With PBE, we obtain for K2PdTe2 [Immm] a density ρ of 4.33 g/cm³, an energy relative to competing phases of -21 meV/atom and a cohesive energy Ec of 2.87 eV atom⁻¹.
Calculations on Re2Fe3Si [P63/mmc] with r2SCAN yield a density ρ of 12.89 g/cm³, a cohesive energy Ec of 5.72 eV atom⁻¹ and a density of states at the Fermi level of 0.61 per eV per atom.
With r2SCAN+rVV10, we obtain for Ca2Si [Fm-3m] a density ρ of 1.98 g/cm³, an energy relative to competing phases of 10 meV/atom and a cohesive energy Ec of 3.63 eV atom⁻¹. In experiments on Ca2Si (PbCl2 type, Pnma), the density is 2.17 g/cm³.
Calculations on Ac2AlTiO6 [R-3] with r2SCAN+U yield a density ρ of 8.44 g/cm³.
Calculations on RbCrBr3 [P21/c] with r2SCAN+rVV10 yield a density ρ of 4.22 g/cm³, an energy relative to competing phases of -5 meV/atom and a cohesive energy Ec of 3.22 eV atom⁻¹.
Calculations on LuTa3B8 [P6/mmm] with r2SCAN yield a density ρ of 11.80 g/cm³, a cohesive energy Ec of 7.25 eV atom⁻¹ and a density of states at the Fermi level of 0.23 per eV per atom.
With r2SCAN, we obtain for FeSi2 [Fm-3m] a density ρ of 4.80 g/cm³, an energy relative to competing phases of 205 meV/atom, a cohesive energy Ec of 4.75 eV atom⁻¹ and a density of states at the Fermi level of 0.76 per eV per atom. Experiment gives FeSi2 (β, orthorhombic, Cmce) a density of 4.93 g/cm³ (X-ray).
Calculations on CuBrCl [P21] with r2SCAN+rVV10 yield a density ρ of 4.42 g/cm³, an energy relative to competing phases of 27 meV/atom and a cohesive energy Ec of 2.89 eV atom⁻¹.
With r2SCAN, we obtain for Mn4NiZnB4 [Pmm2] a density ρ of 6.92 g/cm³, an energy relative to competing phases of 64 meV/atom, a cohesive energy Ec of 4.74 eV atom⁻¹ and a density of states at the Fermi level of 0.40 per eV per atom.
With PBE, we obtain for KCaGeSe3 [Cm] a density ρ of 3.48 g/cm³ and a cohesive energy Ec of 3.56 eV atom⁻¹.
With r2SCAN, we obtain for Lu2ScHf6 [C2/m] a density ρ of 11.45 g/cm³, an energy relative to competing phases of 47 meV/atom, a cohesive energy Ec of 5.61 eV atom⁻¹ and a density of states at the Fermi level of 0.80 per eV per atom.
With PBE, we obtain for Ge5O3(BO3)2Te4 [C2] a density ρ of 2.36 g/cm³, an energy relative to competing phases of 63 meV/atom and a cohesive energy Ec of 4.71 eV atom⁻¹.
Calculations on Ca4PtAu2Pb [P4/mmm] with r2SCAN yield a density ρ of 8.18 g/cm³, an energy relative to competing phases of 47 meV/atom, a cohesive energy Ec of 3.75 eV atom⁻¹ and a density of states at the Fermi level of 0.54 per eV per atom.
With PBEsol, we obtain for LaHf4Zn8 [P6/mmm] a density ρ of 10.07 g/cm³ and a density of states at the Fermi level of 0.71 per eV per atom.
With r2SCAN+D3, we obtain for ZrCl2 [Pnma] a density ρ of 4.00 g/cm³ and an energy relative to competing phases of 45 meV/atom.
With r2SCAN, we obtain for CuFeTeS [I212121] a density ρ of 5.34 g/cm³ and a cohesive energy Ec of 3.73 eV atom⁻¹.
With r2SCAN+rVV10, we obtain for Rb2AgSbCl6 [Fm-3m] a density ρ of 3.48 g/cm³, an energy relative to competing phases of 17 meV/atom and a cohesive energy Ec of 3.07 eV atom⁻¹.
Calculations on NaCl-type TlBr with r2SCAN yield a density ρ of 6.32 g/cm³ and a cohesive energy Ec of 2.68 eV atom⁻¹. Measurements on TlBr (Pm-3m) find a density of 7.56 g/cm³ (300 K) and a cohesive energy of 2.4 eV per atom.
With r2SCAN+U, we obtain for MnCrGeO6 [Pmn21] a density ρ of 5.41 g/cm³, an energy relative to competing phases of 18 meV/atom and a density of states at the Fermi level of 0.07 per eV per atom.
With LDA, we obtain for CsFe2As2 [I4/mmm] a density ρ of 6.51 g/cm³ and a density of states at the Fermi level of 0.85 per eV per atom.
With r2SCAN, we obtain for RbBF4 [F-43m] a density ρ of 2.60 g/cm³ and a cohesive energy Ec of 4.91 eV atom⁻¹.
With vdW-DF3-opt2, we obtain for Bi3IrS6 [R3] a density ρ of 6.97 g/cm³ and an energy relative to competing phases of 123 meV/atom.
Calculations on VMo2Si6 [C222] with r2SCAN yield a density ρ of 5.82 g/cm³, an energy relative to competing phases of 20 meV/atom, a cohesive energy Ec of 5.33 eV atom⁻¹ and a density of states at the Fermi level of 0.27 per eV per atom.
Calculations on TiVBr4 [P2/m] with r2SCAN+U+rVV10 yield a density ρ of 4.39 g/cm³ and an energy relative to competing phases of 1 meV/atom.